DFT results

Crystal, Symmetry, Case, Functional, Result, expt.
K2LaYO4, #10, -, r²SCAN+D3(BJ), computed direct band gap 4.030 eV, -
AgAlSnS4, I-4, -, DSH, computed direct band gap 3.462 eV, -
CaSc2TiO6, #146, -, AM05, computed direct band gap 3.473 eV, -
Zn2SiO4, #121, +0.5% axial strain in the [001] direction, DFT-LDA, computed direct band gap 3.587 eV, "unstrained Zn2SiO4 (willemite, R-3): band gap 5.4 eV"
In3GaN4, P-4m2, -, HISS, computed direct band gap 1.563 eV, -
BaInGeH, #156, -, HISS, computed direct band gap 1.133 eV; mh* (harmonic average over directions) 0.124 m₀; Hill-averaged shear modulus GH 35.03 GPa; Hill-averaged Young's modulus 83.38 GPa; C11 118.1 GPa; C12 29.99 GPa, -
Cs3Au3P2, #166, +2.25% axial strain in the [11-20] direction, HSE06 hybrid DFT, "computed direct band gap 1.788 eV; E_strained − E_unstrained 0.609 meV/atom; uniaxial stress (+ tensile, − compressive) 0.255 GPa", -
Cu4Zn2Si2Se5S3, #1, strained +4.5% in shear between [001] and [100], PBE0, computed direct band gap 2.764 eV, -
SrGeAs2O8, #12, using the SrGeP2O8 cell parameters, r2SCAN meta-GGA, computed direct band gap 4.015 eV, -
Cs3RbAs4H4, P1, at 1 GPa, HSE06 hybrid DFT, computed direct band gap 1.360 eV, -
Li5PS, #123, -, DD-PBE0, computed direct band gap 3.219 eV, -
cubic CdSe, #216, -2.4% axial strain in the [111] direction, r2SCAN meta-GGA, computed direct band gap 0.952 eV, "unstrained CdSe (sphalerite, F-43m): band gap 1.7 eV (300 K, direct)"
SO2, P42/mbc, -, HSE06+D3(BJ), computed direct band gap 6.114 eV, -
KNaZn2P2, #99, using the RbNaZn2P2 cell parameters, HSE06 hybrid DFT, computed direct band gap 1.150 eV, -
MgCd2ZnSe4, R3m, -, M06-2X, computed direct band gap 4.382 eV, -
Ba2CaO3, Immm, -, DFT-LDA, computed direct band gap 1.801 eV, -
NaNbF6, #225, -, r2SCAN meta-GGA, computed direct band gap 6.094 eV, -
tetragonal BaPbO3, #140, "biaxial ε∥ = -1%, (100) plane", HSE06 hybrid DFT, computed direct band gap 0.380 eV, -
HfSSe, #156, under 8 GPa, GW (G₀W₀@r²SCAN), computed direct band gap 1.805 eV, -
CdZn2SeTe2, #156, -, HSE06 hybrid DFT, computed direct band gap 1.072 eV; mh* (harmonic average over directions) 0.276 m₀, -
tetragonal BaO2, I4/mmm, -, DSH, computed direct band gap 5.473 eV, -
ZnSc2SeS3, Cm, on the lattice of ZnGa2SeS3, HSE06 hybrid DFT, computed direct band gap 2.775 eV, -
SbNbO4, #36, "biaxial ε∥ = +1.6%, (001) plane", SG4, computed direct band gap 2.361 eV, unstrained SbNbO4 (Pna21): band gap 3.1 eV (powder)
CsHSe, #6, -, HSE06 hybrid DFT, computed direct band gap 3.545 eV, -
In3Al2P3Sb2, #160, strained +0.75% in shear between [11-20] and [0001], HSE06 hybrid DFT, computed direct band gap 0.234 eV; E_strained − E_unstrained 0.140 meV/atom; σ_shear 0.224 GPa, -
LiZnP, #186, -, LAK, computed direct band gap 2.102 eV, -
Cs4TlCl5, #79, -1.2% axial strain in the [100] direction, N12-SX, computed direct band gap 5.270 eV, -
LiScAlBiO6, #146, -, DFT (PBEsol), computed direct band gap 1.356 eV, -
CdPb3Se2STe, #8, using the CdHg3Se2STe cell parameters, vdW-DF3-opt1, computed direct band gap 0.858 eV, -
YSeF, P-6m2, -, DFT-LDA, computed direct band gap 1.231 eV, -
SrC2, #12, using the CaC2 cell parameters, evGW0@PBEsol, computed direct band gap 3.899 eV, -
CuAgCdGeS2Te2, #5, -, r2SCAN meta-GGA, computed direct band gap 0.200 eV, -